DFT results

initially clean Mo(100) with 20.2 Cl atoms added per nm², recoil ejection of Cl from the surface, outward normal impulse on the chlorine atom, bound to 1 surface molybdenum atom and recessed 2.27 Å from the highest atom, 0.79 nm² simulation cell at 0 K; PBEsol on r2SCAN geometries (remark: the same calculation in r2SCAN missed its lab check on differences between elements' cohesive energies); frozen-atom removal energy (to take neutral Cl far away with every atom frozen) 4.10 eV
rearranged form of bare monoclinic HfO2(001), then modified (O replaced by S: 2.8 per nm²), recoil ejection of S from the surface, kick along the outward normal to the S atom, which has 2 S-Hf bonds to the surface and is outermost, 1.06 nm² cell at 0 K; PBEsol on r2SCAN geometries (remark: not checked against measurements); frozen-atom removal energy (to take neutral S far away with every atom frozen) 7.96 eV
α-cristobalite SiO<sub>2</sub>(101) bearing 4.9 F per nm², subsequently dosed with 4.9 HF per nm², recoil ejection of HF from the surface, non-covalently held HF, kicked as one body along the outward surface normal, F depth 1.21 Å from the topmost atom, 1.63 nm² cell, 0 K; HSE06 on r2SCAN geometries (remark: not checked against measurements); frozen-atom removal energy (to take neutral HF far away with every atom frozen) 0.97 eV
initially bare cubic TaN(100), then modified (N replaced by 3 F: 1.3 per nm²), recoil ejection of F from the surface, outermost F atom with 1 F-Ta bond to the surface, recoil along the outward surface normal, 0.77 nm² cell, 0 K; RPBE on r2SCAN geometries (remark: not checked against measurements); frozen-atom removal energy (to take neutral F far away with every atom frozen) 5.75 eV
AlN(0001) with 3/4 ML NH<sub>2</sub> and 1/4 ML NH<sub>3</sub> on the Al top layer, recoil ejection of Al(NH3) from the surface, center-of-mass impulse on Al(NH<sub>3</sub>) along the outward normal, with its Al atom 2.54 Å below the highest atom and 3 Al-N bonds to the substrate, cell area 1.00 nm², T = 0 K; PBEsol on r2SCAN geometries (remark: not checked against measurements); frozen-atom removal energy (to take neutral Al(NH3) far away with every atom frozen) 14.04 eV
free monolayer of h-BN, recoil ejection of N from the surface, kick 25° from the outward normal at a random open azimuth to the N atom, which has 3 N-B bonds to the surface and is outermost, 4.06 nm² cell at 0 K; RPBE on r2SCAN geometries (remark: not checked against measurements); frozen-atom removal energy (to take neutral N far away with every atom frozen) 12.57 eV
TiN(100) with each replaced N exchanged for 2 O, 8.4 per nm², starting from the bare surface, recoil ejection of O from the surface, oxygen at a depth of 0.21 Å from the slab's highest atom, attached through 3 O–Ti bonds, recoiling perpendicularly outward, 0 K, 0.71 nm² cell; PBEsol on r2SCAN geometries (remark: not checked against measurements); frozen-atom removal energy (to take neutral O far away with every atom frozen) 9.60 eV
initially bare Al(110), then modified (added O: 1.1 per nm²), recoil ejection of O from the surface, kick along the outward normal to the O atom, which has 3 O-Al bonds to the surface and is outermost, 0.90 nm² cell at 0 K; RPBE on r2SCAN geometries (remark: the same calculation in r2SCAN missed its lab check on differences between elements' cohesive energies); frozen-atom removal energy (to take neutral O far away with every atom frozen) 6.57 eV
initially clean Ru(0001) with 4.0 F atoms added per nm², recoil ejection of F from the surface, fluorine at a depth of 0.01 Å from the slab's highest atom, attached through 3 F–Ru bonds, recoiling perpendicularly outward, 0 K, 0.76 nm² cell; r2SCAN (remark: this method missed its lab check on differences between elements' cohesive energies); frozen-atom removal energy (to take neutral F far away with every atom frozen) 4.14 eV
bare Ta(100), recoil ejection of Ta from the surface, kick along the outward normal to the Ta atom, which has 9 Ta-Ta bonds to the surface and is outermost, 0.87 nm² cell at 0 K; RPBE on r2SCAN geometries (remark: the same calculation in r2SCAN missed its lab check on differences between elements' cohesive energies); frozen-atom removal energy (to take neutral Ta far away with every atom frozen) 8.28 eV
MgO(100) with each replaced O exchanged for 2 F, 0.7 per nm², starting from the bare surface, recoil ejection of MgF from the surface, kick along the outward surface normal applied to MgF as a unit, bridging ligands included, 4 Mg-O, 1 Mg-F and 1 F-Mg surface bonds, Mg 1.41 Å beneath the topmost atom, 1.41 nm² supercell, T = 0 K; PBEsol on r2SCAN geometries (remark: not checked against measurements); frozen-atom removal energy (to take neutral MgF far away with every atom frozen) 8.71 eV
initially clean Cu(111) with 27.3 H atoms added per nm², recoil ejection of H from the surface, outermost H atom with 3 H-Cu bonds to the surface, recoil along the outward surface normal, 0.66 nm² cell, 0 K; PBEsol on r2SCAN geometries (remark: the same calculation in r2SCAN missed its lab check on differences between elements' cohesive energies); frozen-atom removal energy (to take neutral H far away with every atom frozen) 2.61 eV